Calculated properties

At the GGA-PBEsol level, TiMoN$_{2}$ (space group P$\bar{6}$m2) shows an average DOS within approximately ±0.2 eV of the Fermi level of 0.343 states/eV per atom, a Fermi velocity averaged over the Fermi surface of 2.081 10⁵ m/s, a Hill shear modulus of 227.3 GPa, a VRH-averaged elastic modulus E of 554.9 GPa, a C$_{11}$ of 614.2 GPa and a C$_{12}$ of 205.2 GPa.